DFT results

4H-carborundum, nearest-neighbor V_C–V_C pair, C(k) and C(k) sites, total magnetization 0 μ_B (q = 0) and 1 μ_B (q = -1); r²SCAN (remark: this method missed its lab check); charge-state transition level (0/−) referenced to the VBM 1.94 eV; charge-state transition level (0/−) under the CBM 0.67 eV
As substituting for Si at the coincidence interface of C54 TiSi2(001) with Ti-terminated TiN(111), most stable site, one solute atom per 1.38 nm², matched at 7:19 surface cells, rotated by 4.2°, TiN strained by -3.1% and -3.6%, with a the shortest axis and c the longest; r²SCAN (remark: an idealized interface, with no sites tried inside the TiN; may not be fully relaxed; the host has moments that may be an artifact; the interface was relaxed in a higher electronic state); nearest Ti neighbor distance of the As solute 2.45 Å; nearest Si neighbor distance of the As solute 2.48 Å; net Bader charge of the As solute -1.19 e; Voronoi cell volume of the As solute 14.8 Å^3
bare (0001)-oriented ruthenium surface, surface Ru atom (bonded to 9 Ru, and to O of the adsorbate; level with the adsorbate-free surface's top heavy atom) beside reacted MoOCl4 (split into ClMoO (on Ru) and 3 × Cl (on Ru)), at a coverage of 0.99/nm²; RPBE ΔSCF on r2SCAN+rVV10 geometries (remark: its lab check passed, but had no case like this; other products may be lower); Fermi-referenced Ru 3d5/2 XPS binding energy calibrated to a single measured peak 279.94 eV; Ru 3d5/2 binding energy shift relative to the substrate peak -0.06 eV
α-quartz SiO2 (P3221), Se on O's site, charge 0; r²SCAN (remark: such values missed their lab check; the frozen core may make Si's shifts 10 to 20% too large); initial-state Si 2p core-level binding-energy shift relative to the perfect crystal (single atom 2.2 Å from the defect center, lower value of the 2 inequivalent sites at that distance) -0.05 eV; initial-state ΔEB(Si 2p) w.r.t. perfect crystal (one atom at r = 2.2 Å from defect center, higher-valued of 2 site types at this r) 0.02 eV; Si 2p initial-state CLS (binding-energy scale, perfect-crystal reference) of one atom at a distance of 3.2 Å from the defect centre 0.05 eV; Si 2p initial-state CLS (binding-energy scale, perfect-crystal reference) of one atom at a distance of 3.6 Å from the defect centre 0.05 eV; Si 2p initial-state CLS (binding-energy scale, perfect-crystal reference) of one atom at a distance of 4.5 Å from the defect centre 0.08 eV; Si 2p initial-state CLS (binding-energy scale, perfect-crystal reference) of one atom at a distance of 4.8 Å from the defect centre 0.06 eV
baddeleyite (zirconium oxide), Re_Zr, N↑ − N↓ equivalent to 1 μB at q = +2 and 2 μB at q = +1; DD-r2SCAN (remark: such values missed their lab check); Franck–Condon shift dFC in charge state +2, from the geometry of charge state +1 0.98 eV; electron–phonon coupling strength (Huang–Rhys factor) in charge state +2, from the geometry of charge state +1 20; effective vibrational energy ħΩ of the charge +2 state along the +2/+1 configuration coordinate 43 meV; Franck–Condon shift dFC in charge state +1, from the geometry of charge state +2 1.05 eV; electron–phonon coupling strength (Huang–Rhys factor) in charge state +1, from the geometry of charge state +2 22; effective vibrational energy ħΩ of the charge +1 state along the +2/+1 configuration coordinate 42 meV
pair of neutral Pd and Xe atoms in vacuum, lowest state found, E(AB) − E(A) − E(B); scalar-relativistic Hartree-Fock (remark: not checked against measurements); interatomic potential energy U(r) at r = 0.35 Å 9196.6 eV; interatomic potential energy U(r) at r = 0.4 Å 6386.2 eV; interatomic potential energy U(r) at r = 0.45 Å 4634.7 eV; interatomic potential energy U(r) at r = 0.5 Å 3448.7 eV; interatomic potential energy U(r) at r = 0.6 Å 1964.0 eV; interatomic potential energy U(r) at r = 0.7 Å 1143.1 eV
the aqueous cleavage of the Si-N bond of Si(NH2)3-NHSiH3 (a cluster model of silicon nitride) by two HF, 3 further explicit waters, etchant at 1 mol/L, its parts already together, associative path; ωB97M-V/SMD//B3LYP-D4 (remark: this method missed its lab check; probably overstates the barrier, as another protonated group would leave first; ωB97M-V's Si-N barriers are far below those from measured etch rates); activation free energy at 25 °C (largest rise from the reactants or any earlier minimum) 46.7 kJ mol⁻¹; base-10 logarithm of the per-bond Eyring rate in s⁻¹ at 25 °C and a pre-associated etchant concentration of 1 mol L⁻¹ 4.6
bond-breaking step CH3OH* → CH3O* + hydrogen adatom on molybdenum (110) with a preadsorbed CH2CHCH2 density of 2.7 nm⁻², slab area 1.12 × 10⁻¹⁴ cm² per cell; harmonic transition-state theory on r2SCAN+rVV10//rev-vdW-DF2 (remark: the same calculation in rev-vdW-DF2 missed its lab check on clean surfaces' barriers; any barrier to entering the layer is left out); log10(reaction probability per collision from the gas) at 300 °C, site blocking by the layer ignored 0.0
bare (111)-oriented iridium surface, W atom (in C4O4W; bonded to 4 C, and to 3 Ir of the surface) of reacted W(CO)6 (split into C4O4W (on Ir) and 2 × CO (on Ir)), at a coverage of 0.98/nm²; r2SCAN+rVV10 (remark: other products may be lower); minimum W–C bond length 1.98 Å; max. W-C bond distance 2.21 Å; shortest adsorbate–surface W–Ir distance 2.66 Å; d_max(W–Ir) to the surface 2.70 Å; height along the surface normal, measured from the adsorbate-free slab's topmost heavy atom 2.2 Å
gaseous Mg(OMe), name: methoxomagnesium; binary-encounter-Bethe (BEB) theory on Hartree-Fock orbitals with an ωB97M-V threshold (remark: not checked against measurements); electron-impact ionization rate constant (Maxwellian EEDF, Te = 2 eV) 8.5e-16 m³/s; electron-impact ionization rate constant (Maxwellian EEDF, Te = 3 eV) 4.2e-15 m³/s; electron-impact ionization rate constant (Maxwellian EEDF, Te = 5 eV) 1.8e-14 m³/s; electron-impact ionization rate constant (Maxwellian EEDF, Te = 10 eV) 6.9e-14 m³/s
bare W(100), one impact of a neutral 8 eV He atom, incident along the normal, on a line that passes 1.86 Å from W at the top and 1.99 Å from W at the top, slab at 0 K; r2SCAN molecular dynamics (remark: not checked against measurements; one trajectory, not a mean); final translational energy E_f of scattered He 6.81 eV; energy ratio E1/E0 of the scattered He projectile 85.2 %; θf (scattered He, from normal) 10 degrees; scattering angle θ of reflected helium (from the direction of incidence) 170 degrees
the gas-phase oxidative addition RhCl(PF3)2 + H2 → RhH2Cl(PF3)2; CCSD(T)//ωB97X-D3(BJ) (remark: the same calculation in ωB97M-V missed its lab check on transition metals' reaction enthalpies); enthalpy of reaction at 298 K -39.5 kJ mol⁻¹
reaction TaCp(CO)2* → Ta(CO)2* + (Cp)* on Al-terminated Al3Ta(110); rev-vdW-DF2 (remark: this method missed its lab check; a much lower path may exist; DFT didn't follow the whole path); barrier height from the adsorbed reactant to the transition state 1.89 eV
bare, unpassivated (-111) surface of the monoclinic polymorph of HfO2, surface Hf atom (bonded to 6 O, and to N of the adsorbate; 1.0 Å below the adsorbate-free surface's top heavy atom; one of 3 alike) beside the adsorbed product of the step Hf(NEtMe)4 → Hf(NEtMe)3* + NEtMe*, at a coverage of 0.76/nm²; PBEsol ΔSCF on r2SCAN+rVV10 geometries (remark: its lab check passed, but had no case like this; the product may have lower forms; less sure for a transition metal in a compound); Hf 4f7/2 binding energy shift relative to the substrate peak -0.03 eV
bare (100)-oriented silicon surface with asymmetric dimers in a primitive (2×2) pattern, Hf atom (in C9H17HfN2; bonded to 2 N and 5 C, and to 2 Si of the surface) of the adsorbed product of the step HfCp(NMe2)3 → Hf(C5H5)(NMe2)2* + NMe2*, at a coverage of 0.85/nm²; r2SCAN+rVV10 (remark: the product may have lower forms); minimum Hf–N bond length 2.02 Å; max. Hf-N bond distance 2.30 Å; minimum Hf–C bond length 2.42 Å; max. Hf-C bond distance 2.56 Å; shortest adsorbate–surface Hf–Si distance 2.64 Å; d_max(Hf–Si) to the surface 3.25 Å
m-Hf0.5Zr0.5O2 (space group P21/c) with substitutional Al at 6.25% and Ce at 3.12% of cation sites plus charge-compensating vacancies at 1.56% of O sites, zero stress, one Zr15Hf14Al2CeO63 special quasirandom structure (SQS); r2SCAN+rVV10 (remark: not checked against measurements); bulk modulus (Voigt–Reuss–Hill average) 184 GPa; shear modulus (Voigt–Reuss–Hill average) 94 GPa